formula & symmetry & measured & method & modulus of rigidity (G) [GPa] & Young's modulus of elasticity [GPa] \\
\hline
KF & P63/mmc, no. 194 & KF (Fm-3m): shear modulus = 16 GPa; KF (NaCl structure, Fm-3m): Young's modulus = 42.58 GPa (polycrystal, 298 K, Voigt-Reuss-Hill average of single-crystal constants, from single-crystal elastic constants) & r2SCAN+rVV10 & 18 & 46 \\
TiTaFeCoAs2 & Pmn21, no. 31 & - & DFT (PBEsol) & 101 & 260 \\